Calculated properties

NiAs-type ScTe
functional: WC
N(E) within ~0.4 eV of E_F: 0.794 states/eV per atom

Nb6C3N [R3], neutral Nb vacancy (site 1 of 2), 40-atom cell
functional: r2SCAN+D3(BJ)
N(E) within ~0.4 eV of E_F: 0.427 states/eV per atom

rhombohedral ordered Mg₁.₅Cd₀.₅Pt₃Si [R3m, rhombohedral]
functional: DFT (PBEsol)
remark: doubtful: the average over energy may be far from the value at the Fermi level itself, and can even change the other way
N(E) within ~0.4 eV of E_F: 0.262 states/eV per atom

L12 Pt3In [Pm-3m], W substituting for In, 1 in 8
functional: HSE06 hybrid DFT
N(E) within ~0.4 eV of E_F: 0.455 states/eV per atom

tetragonal CaRhN [P4/mmm, tetragonal], Cl(N), substituted fraction x = 1/8
functional: DFT (PBEsol)
N(E) within ~0.4 eV of E_F: 0.435 states/eV per atom

TiIrGe [P-62c], Pb substituting for Ge, 1 in 12
functional: optB88-vdW
remark: doubtful: the average over energy may be far from the value at the Fermi level itself, and can even change the other way
N(E) within ~0.4 eV of E_F: 0.452 states/eV per atom

1T-TiTe2 [P-3m1], Cl substituting for Te, 1 in 18
functional: rev-vdW-DF2
N(E) within ~0.4 eV of E_F: 0.576 states/eV per atom

orthorhombic LaPtAl [Pnma, orthorhombic], Ir(Pt), substituted fraction x = 1/8
functional: r2SCAN+SOC
N(E) within ~0.4 eV of E_F: 0.453 states/eV per atom

cubic Zr₆PdIn [Pm-3, cubic]
functional: r2SCAN meta-GGA
N(E) within ~0.4 eV of E_F: 1.016 states/eV per atom

cubic Pd₃Bi₂S₂ [I2₁3, cubic]
functional: r2SCAN meta-GGA
N(E) within ~0.4 eV of E_F: 0.255 states/eV per atom

tetragonal HfWTi₂O₈ [P-4m2, tetragonal], Mo(W), substituted fraction x = 1/4
functional: DFT (PBEsol)
N(E) within ~0.4 eV of E_F: 0.201 states/eV per atom

rhombohedral Y₅Zr₃N₈ [R-3m, rhombohedral], V(Zr)[0], 32-site supercell
functional: DFT (PBEsol)
N(E) within ~0.4 eV of E_F: 0.121 states/eV per atom